Computed values

Si: silicon with 1 As, 2 N and 1 H added, in charge state +1, structure 305b42 was studied in PBEsol, where its energy relative to the starting structure equals -1.56 eV.